NaAg$_{2}$Cl$_{3}$ (I4/mmm) / PET-OMAD-S+D3(BJ) (machine-learned potential) / bulk modulus B$_{0}$: 49 GPa
Sc$_{2}$NiPtSe$_{7}$ (Imma) / PET-OMat-S (machine-learned potential) / bulk modulus B$_{0}$: 83 GPa
W4S4TeSe3 (Cm) / PET-MAD-S 1.6+D3(BJ) (machine-learned potential) / bulk modulus B$_{0}$: 57 GPa
GaAl2In3P3Sb3 (Pmm2) / PET-MAD-S 1.6 (machine-learned potential) / bulk modulus B$_{0}$: 57 GPa